DFT results

According to r²SCAN, MnInAl (P42/mmc, No. 131) (remark: not the ground state) has a density of states within about 0.2 eV of the Fermi energy of 0.466 states/eV per atom, a near-E_F spin polarization of -15.65 % and a largest single-site spin moment (m_max) of 3.299 μ_B.
At the PBEsol level, Ru5Al (P-6m2, No. 187) shows a density of states within about 0.2 eV of the Fermi energy of 0.727 states/eV per atom, a directionally averaged bare plasma frequency of 5.943 eV, an ω_p (basal plane) of 6.871 eV, a ħω_p,c of 3.398 eV, a ρ_0λ averaged over transport directions of 7.540 10⁻¹⁶ Ω m² and a basal-plane resistivity scaling figure of merit (ρ_0λ) of 5.652 10⁻¹⁶ Ω m².
According to AM05, In4AlAs3Sb2 (R3m, No. 160) ((0001) biaxial strain, ε_∥ = +1.5%, ε_⊥ = 0) has a density of states within about 0.2 eV of the Fermi energy of 0.044 states/eV per atom.
At the r2SCAN+SOC level, alpha-Sn (Fd-3m) (-1% biaxial strain in the (111) plane) shows a density of states within about 0.2 eV of the Fermi energy of 0.036 states/eV per atom.
According to HSE06, Mo2IrRh (Pmm2, No. 25) has a density of states within about 0.2 eV of the Fermi energy of 0.569 states/eV per atom and an average band velocity magnitude at E_F of 6.446 10⁵ m/s.
According to SCAN, LaNi2P2 (I4/mmm, No. 139) (pressure: 5 GPa) has a density of states within about 0.2 eV of the Fermi energy of 0.347 states/eV per atom.
According to LDA, V4C2PS (P-6m2, No. 187) has a density of states within about 0.2 eV of the Fermi energy of 0.573 states/eV per atom.
At the mBEEF level, MgPt2Ni (Cmmm, No. 65) shows a density of states within about 0.2 eV of the Fermi energy of 0.525 states/eV per atom, an average band velocity magnitude at E_F of 4.944 10⁵ m/s, a near-E_F spin polarization of -35.57 % and a largest single-site spin moment (m_max) of 0.908 μ_B.